Calculations on tetragonal Au-Ag-Al compound AuAgAl<sub>2</sub> (space group P4/mmm, #123) with PBEsol (remark: doubtful) yield a mean Fermi speed of 9.693 10⁵ m/s.

With WC, we obtain for Mg2ScCu (space group P4mm) (remark: doubtful) a mean Fermi speed of 5.269 10⁵ m/s.